First-principles data

amorphous SiO2 with 4.1 OH per nm², reaction O-SiH2I* + H2O → O-SiH2(OH)* + HI (co-reactant's ligand exchange; following O-H* + SiH2I2 → O-SiH2I* + HI; the grafted Si is bonded to one O of the surface), 1.45 nm² cell
functional: r2SCAN+rVV10
remark: one patch of a glass that a learned potential made
Bader atomic charge Q(Si) of the reacting atom in the transition-state structure: 2.91 e
Bader atomic charge Q(I) of the reacting atom in the transition-state structure: -0.59 e

3C-silicon carbide, H-vacancy pair (H_i–V_C), in its lowest form at each charge
functional: HSE
remark: not checked against measurements
relaxation volume in charge state 0: 1.2 Å^3
min. slope of formation energy vs. (001) biaxial tensile strain across orientational variants of the defect, charge 0: -97 meV/%
upper bound over defect orientations of the formation energy change per unit tensile biaxial strain in the (001) plane, defect charge 0: 123 meV/%
strain derivative of the defect formation energy for uniaxial stress along [110] (tensile strain positive), charge state 0, minimum over defect orientations: -51 meV/%
strain derivative of the defect formation energy for uniaxial stress along [110] (tensile strain positive), charge state 0, maximum over defect orientations: 155 meV/%